DFT results

[DFT (r2SCAN)] cubic yttrium sesquioxide, germanium–germanium defect pair (GeY–GeY), charge 0, on the Y site with 6 O at 2.25 to 2.33 Å and the Y site with 6 O at 2.28 Å, atom: Ge with 3 O at 1.91 to 2.04 Å, part of the defect: ground-state Bader charge of Ge = 1.28 e
[r²SCAN on r²SCAN+rVV10 geometries] pristine NiSi(010) in the Pnma setting with b as the smallest lattice parameter, Ge atom (bonded to 4 Cl, and to Si of the surface) of intact adsorbed GeCl4, θ = 0.89 nm⁻² (remark: the thin slab distorts; the surface is metastable, as it has a lower form; partly dissociated, with a bond stretched by over 18%; at best metastable, as a reacted form is lower): ground-state Bader charge of Ge = 1.10 e, atoms-in-molecules (AIM) charge on Ge with the core vacancy present and its charge counted = 1.00 e, increase in the adsorbate's Bader electron population with the core hole (an overestimate of the charge transfer) = 0.93